Calculations on a free-standing (110) film of 6 cation layers cut from tetragonal (P42/nmc) ZrO2 (indexed on a 3.6 × 3.6 × 5.2 Å cell, with 2 × (O added as a peroxide) on each face per 26 Å² cell) with r2SCAN+rVV10 (remark: not checked against measurements) yield an in-plane surface stress τ in the direction of the 5.08 Å cell vector (positive in tension) of 7.46 N/m, a τ_⊥ (surface stress normal to the 5.08 Å cell edge, tension positive) of 7.87 N/m and an abs. shear surface stress (along the 5.08 Å cell axis) of 0.01 N/m.